When an O atom (in C2H5OSb; bonded to C and Sb) of the adsorbed product of the step O-H* + O-Sb(OEt)2* → (O)2Sb(OEt)* + EtOH (earlier: Sb(OEt)3 binds at O-H and loses OEt as EtOH) on non-crystalline SiO2 carrying 4.1 OH per nm² of surface (adsorbed at a surface density of 0.69 × 10¹⁴ per cm²) is calculated with r2SCAN ΔSCF on r2SCAN+rVV10 geometries (remark: its lab check passed, but had no case like this; one small patch, and a learned potential made the glass; the surface is metastable, as it has a lower form; the product may have lower forms), the initial-state term of ΔEB(O 1s) relative to the substrate line is -0.59 eV. We ran r2SCAN ΔSCF on r2SCAN+rVV10 geometries on a surface O atom (bonded to 2 La, and to Hf of the adsorbate; 0.2 Å below the adsorbate-free surface's top heavy atom) beside the adsorbed product of the step O-Hf(NMe2)3* + H2O → O-Hf(NMe2)2(OH)* + HNMe2 (earlier: Hf(NMe2)4 binds at O-H and loses NMe2 as HNMe2) on hydroxylated hexagonal La2O3(0001) (10.0 OH/nm²) (adsorbed at a surface density of 0.83 × 10¹⁴ per cm²) (remark: its lab check passed, but had no case like this; one of several forms of this termination; the surface is metastable, as it has a lower form; the substrate's O line converged slowly; the product may have lower forms) and found that its initial-state term of ΔEB(O 1s) relative to the substrate line is 0.00 eV.